Calculated properties

Ti2Co3Si(10-10) slab [P6_3/mmc], 12.4 Å thick layer by HISS => density of states within about 0.2 eV of the Fermi level 0.459 states/eV per atom